Computed values

Pb2AsAt [R-3m, #166] by r2SCAN+rVV10 => DOS(EF) 0.045 per eV per atom
lanthanum ruthenium germanide La2RuGe2 [C2/m, #12] by DFT-r2SCAN => DOS(EF) 0.61 per eV per atom
SrCaMnRuO6 [P21, #4] by r2SCAN+U => DOS(EF) 0.094 per eV per atom
intermetallic Au4GaBi5 [C2/m, #12] by r2SCAN+rVV10 => DOS(EF) 0.40 per eV per atom
ordered LaMg0.5Zn2.5 [Cmcm, #63] by DFT-r2SCAN => DOS(EF) 0.65 per eV per atom
intermetallic Co2Ni5Rh4 [C2/m, #12] by DFT-r2SCAN => DOS(EF) 0.84 per eV per atom
scandium nickel boride ScNi2B [P6222, #180] by DFT-r2SCAN => DOS(EF) 0.19 per eV per atom
chromium boride Cr3B4 [Immm, #71] by DFT-r2SCAN => DOS(EF) 0.44 per eV per atom
intermetallic Sc5Mg2Rh2In [P4/mbm, #127] by DFT-r2SCAN => DOS(EF) 0.75 per eV per atom
intermetallic La2ZnAl [P4/mmm, #123] by DFT-r2SCAN => DOS(EF) 0.96 per eV per atom
yttrium niobium nitride YNb4N6 [Cmcm, #63] by DFT-r2SCAN => DOS(EF) 0.20 per eV per atom
lithium protactinium plutonium sulfide LiPa2PuS4 [P2/m, #10] by DFT-r2SCAN => DOS(EF) 0.49 per eV per atom